DFT results

Within r2SCAN meta-GGA, H_O in low-density a-InGaZnO4 (5.24 g/cm³) (charge -1, with H bonded to Ga at 1.62 Å, In at 2.31 Å, and 2.78 Å from the nearest O) (remark: a learned potential made the glass; this method's wavenumbers just missed their lab check) is found to have a top harmonic frequency among the H vibrations of 1646 1/cm and a Bader charge of H of -0.48 e.